Simulation summary

Within HSE06-D3(BJ)//r2SCAN+rVV10, the reaction Zr* + 4 F* + 2 SiCl4(g) → Zr vacancy + ZrF2Cl2(g) + 2 SiFCl3(g) at a top Zr atom (originally bonded to 6 F; already out on the surface, 6.4 Å from its lattice site) on F-terminated m-ZrO2(-111) (18.0 F nm⁻²) (reconstructed surface, 1.33 nm² cell) (remark: r2SCAN+rVV10 missed its lab check on which materials etch; the surface has many rebuilt forms, and lower ones may exist; the surface is metastable, as it has a lower form) is found to have a total reaction energy per atom removed of 1.88 eV. The reaction O-H* + SiMe3(NHSiMe3) + MeNH2 → O-SiMe3* + SiMe3(NH2) + MeNH2 (first ligand exchange) on (101)-oriented alpha-cristobalite SiO2 with a silanol number of 4.9 OH/nm2 (all single silanols) (1.63 nm² supercell) was studied in r2SCAN+rVV10, where its Δμ⊥ per cell after the step vs. the surface before it (positive outward, any gas product removed) equals 0.41 e Å. the formation of GeH3 and HBr from GeH4 and a free Br atom via gas-phase abstraction was studied in PBE0-D3(BJ)//ωB97X-D3(BJ), where its reaction enthalpy ΔHr (298 K) equals -12.9 kJ/mol. Within HISS, a vacancy on the Ge sublattice (V_Ge) in rutile germanium dioxide [P4_2/mnm] (total magnetic moment 2 μB for q = 0 and 1 μB for q = -1) (remark: the same atoms are lower as another defect) is found to have a generalized coordinate change ΔQ, charge states 0/-1 of 2.48 amu^½ Å and a max. atomic displacement, 0/-1 of 0.18 Å. An O atom (bonded to 3 Ga; 2.51 Å from the defect) at interstitial H (charge -1; as a hydroxyl; nearest metals Ga at 2.5 Å, Ga at 2.7 Å, Ga at 3.1 Å, Ga at 3.3 Å and Ga at 3.3 Å) in amorphous Ga-Zn oxide (Ga:Zn = 2:1) was studied in r2SCAN (remark: not checked against measurements; a learned potential made the glass; metals trap two of the electrons; includes a lasting rearrangement of the glass; without the cell's charged background, about 0.2 eV higher per unit of positive charge; with the core hole its sign may differ), where its initial-state ΔBE(O 1s) vs. the O mean in the defect-free film equals -0.07 eV and its initial-state oxygen 1s core-electron binding energy minus that of the same atom without the defect equals 0.04 eV. initially bare ZrN(100), after replacing 4.8 N per nm² by 3 F each (0.84 nm² surface cell) was studied in r2SCAN+rVV10 (remark: a rebuilt layer, which a real surface needn't reach; its electronic state is in doubt), where its number of broken back bonds per cell equals 3. Within r2SCAN, F_i at the 90° Si-core Shockley partial in cubic silicon carbide [F-43m] (Burgers vector 1/6⟨112⟩, line along ⟨110⟩, glide plane (111), core structure: glide set, with the double-period reconstruction, one defect per 12.3 Å of line) (remark: not checked against measurements) is found to have a +1/-1 charge-state transition energy at the dislocation core, referenced to the bulk valence band edge of 1.66 eV and an ε(+1/-1) − E_VBM in the bulk of 0.71 eV. Within r2SCAN, Ti diffusion along the Σ3 (112)[1-10] symmetric tilt grain boundary in fcc Cu (remark: this method missed its lab check) is found to have a ΔE_sub of Ti relative to the most stable Ti state there of 0.00 eV, an energy of the Ti_Cu–V_Cu pair relative to the most stable Ti state there of 0.72 eV and an energy of the Ti interstitial/interstitialcy relative to the lowest-energy Ti configuration there of 1.10 eV.